Calculated properties

GGA-PBEsol gives a Ti_Hf center (next to 3 C and 3 N) in ZrHf2CN2 (space group P3m1) (substituted fraction x = 1/8) an electronic density of states near the Fermi level (within about 0.4 eV) of 0.285 states/eV per atom. PBE+D3(BJ) gives AlGa4P5 (1 0 0) (space group I-4m2) (5.8 Å thick) a VBM depth below vacuum of 5.44 eV. GGA-PBE predicts that CoFe2O3 (0 0 1) (space group I4/mmm) (12.6 Å thick) has a work function of 3.75 eV. GGA-PBE predicts that V2MgO6 (0 1 0) (space group C2/m) (5.2 Å thick) has an electron affinity (EA) of 5.09 eV. GGA-PBE gives the (111) surface of Pd (space group Fm-3m) (6.8 Å film) a γ_surf of 1.37 J/m^2. Measurements on Pd (fcc, Fm-3m) find a mean surface energy of 2.1 J/m². LDA predicts that R8 Ge (11-20) (space group R-3) (hydrogen-terminated film, 12.5 Å thick) (remark: doubtful: it includes the strain energy of another functional's geometry) has an E_surf with the bulk solid and H2 molecules as reference states of 0.328 J/m^2. PET-OMat-S (machine-learned potential) gives an In_Zn center in ZnMg2O3 (space group Immm) (substituted fraction x = 1/5) an energy of substitution of 2.10 eV. r²SCAN predicts that a neutral Al-on-Sc antisite (site 2 of 2) in Sc2YAlO6 (space group Cm) (30-atom cell) has a computed widest DOS gap near the Fermi level EF of 4.479 eV and a computed gap between the highest occupied and lowest unoccupied levels of 4.479 eV. PET-OMat-S (machine-learned potential) gives ZrHf3CN (0 1 0) (space group Amm2) (7.5 Å thick) a γ_surf of 1.73 J/m^2. WC gives SnFeRu2 (1 1 0) (space group Fm-3m) (4.3 Å thick) a net magnetic moment μ of 0.69 μB/atom. PBE+D3(BJ) gives TeSe3 (space group P3121) a ΔHf of 0.01 eV/atom. SevenNet-0 (machine-learned potential) predicts that V2CdO6 (0 1 0) (space group C2/m) (5.4 Å thick) has a γ_surf of 0.33 J/m^2. GGA-PBEsol predicts that the (010) surface of TiVO4 (space group Pc) (4.6 Å film) has a work function of 5.17 eV. PET-MAD-S 1.6 (machine-learned potential) predicts that a neutral Se_S center (next to 3 Ti) in MoTiS2Se2 (space group P3m1) (24-site supercell, all Δμ = 0 relative to the elemental phases) (remark: doubtful: it includes the strain energy of another functional's geometry) has a defect formation energy of 0.51 eV. r²SCAN+rVV10 gives an As_Se center (4-fold site) in ZrSe2 (space group P21/c) (substituted fraction x = 1/16) (remark: doubtful: it includes the strain energy of another functional's geometry) an energy of substitution of 1.97 eV. GGA-PBEsol predicts that Cl substituting for O in normal spinel Mg2TiO4 (space group Fd-3m) (12.5% Cl) has a net μ_spin per cell of 1 μ_B and a maximum atom-resolved spin moment of 0.335 μ_B. HSE predicts that Al3ScN4 (11-20) (space group P3m1) (6.4 Å thick) has a VBM depth below vacuum of 5.78 eV. MACE-MPA-0 (machine-learned potential) predicts that a neutral Vac_V center in SnVTe4 (space group P2/m) (24-site supercell, all Δμ = 0 relative to the elemental phases) (remark: doubtful: it includes the strain energy of another functional's geometry) has a defect formation energy of 1.77 eV. PET-MAD-S 1.6 (machine-learned potential) predicts that BiIn4P3 (space group I4mm) has an incompressibility of 34 GPa. LDA predicts that the (11-20) surface of InAlSb2 (space group P3m1) (4.5 Å film) (remark: doubtful: it includes the strain energy of another functional's geometry) has a γ_surf of 0.48 J/m^2. GGA-PBEsol gives Sc2GaN3 (10-10) (space group P-3m1) (8.2 Å thick) an electron affinity (EA) of 3.51 eV. GGA-PBE gives a neutral O vacancy (next to 2 Al) in Pb2AlNbO6 (space group P4/mmm) (30-atom cell, from the pure elements) a defect formation energy of 4.65 eV. WC predicts that CdSb (0 0 1) (space group Pbca) (8.5 Å thick) has a γ_surf of 0.35 J/m^2. LDA gives a neutral Te_Bi center in a sheet of BiSnSbTe4 (28-site supercell, all Δμ = 0 relative to the elemental phases) (remark: doubtful: it includes the strain energy of another functional's geometry) a defect formation energy of 1.33 eV. PBE+D3(BJ) gives a neutral Vac_Se center (next to 3 Mo) in VMoS2Se2 (space group P3m1) (24-site supercell, all Δμ = 0 relative to the elemental phases) a defect formation energy of 2.83 eV. r²SCAN gives a Bi_Sn center in SnGe2Te3 (space group Cm) (substituted fraction x = 1/4) a unit-cell edge length a of 7.802 Å, a length of lattice vector b of 4.288 Å, a cell parameter along the c axis of 10.58 Å, a doped-site bond distance d_avg, averaged over the 6 nearest neighbours of 3.206 Å and a ΔV/V (per-atom volumes) of -0.588 %. PET-OMat-S (machine-learned potential) gives Zn3Ni4La2Ge3 (space group P6/mmm) an elastic stiffness c44 of 45.49 GPa and a maximum zone-centre vibrational frequency of the computational cell of 276.6 1/cm. GGA-PBE predicts that CGeSi4 (space group Imm2) (remark: doubtful) has an electronic density of states near the Fermi level (within about 0.2 eV) of 0.070 states/eV per atom. LDA predicts that NiZr2 (space group I4/mcm) has a unit-cell edge length a of 6.368 Å and a cell parameter along the c axis of 5.092 Å. Experimentally, it has a = 6.49, c = 5.27 Å (CuAl2 type). SevenNet-0 (machine-learned potential) gives V2TaMoO8 (space group Cm) a volume per atom of 13.4 A^3/atom. GGA-PBEsol gives NbTaTe8 (1 0 0) (space group P422) (13.0 Å thick) a work function of 4.77 eV. GGA-PBE predicts that HgZnS2 (space group Cm) has a unit-cell edge length a of 6.987 Å, a length of lattice vector b of 12.12 Å and a cell parameter along the c axis of 6.610 Å.